| compound | symmetry | case | functional | BSE refractive index at 589 nm |
|---|---|---|---|---|
| orthorhombic Ge1 Mg2 O6 Si1 | Amm2, orthorhombic | 2/2 superlattice | HSE06+BSE | 1.906 |
| Zn2TaN3 | Cmc21 | - | HSE06+BSE | 2.666 |